Sr3Ga2Al2 in C2/m by r2SCAN+rVV10 -> density of states within about 0.4 eV of the Fermi level 0.539 states/eV per atom
PW$_{3}$ in I$\bar{4}$2m, no. 121, Se substitutional on P, 25% Se by GGA-PBEsol -> density of states within about 0.4 eV of the Fermi level 0.632 states/eV per atom
Ga$_{2}$YZn$_{6}$ in P4/mmm, no. 123, neutral antisite Ga on the Y sublattice, 36-atom cell by r2SCAN+rVV10 -> density of states within about 0.4 eV of the Fermi level 0.236 states/eV per atom
Al$_{4}$Ir$_{3}$Pt in P4/mmm, no. 123, neutral interstitial H atom, 32-atom cell by MVS -> density of states within about 0.4 eV of the Fermi level 0.162 states/eV per atom
Ga$_{2}$PdPtTi$_{2}$ in P$\bar{6}$m2, no. 187 by HSE06 -> density of states within about 0.4 eV of the Fermi level 0.452 states/eV per atom
MgLaScIn in F-43m, neutral Sc-on-La antisite, 32-atom cell by GGA-PBEsol -> density of states within about 0.4 eV of the Fermi level 0.821 states/eV per atom
La2Pd4InSi3 in P-4m2, Pt substituting for Pd (site 3 of 3), 1 in 16 by OFR2 -> density of states within about 0.4 eV of the Fermi level 0.559 states/eV per atom
Ba$_{2}$LiO$_{6}$Ru in Fm$\bar{3}$m, no. 225, Sr substitutional on Ba, 1 in 8 by LDA -> density of states within about 0.4 eV of the Fermi level 0.534 states/eV per atom, net spin moment of the cell 0.000 μB, largest spin moment on one atom 0.000 μB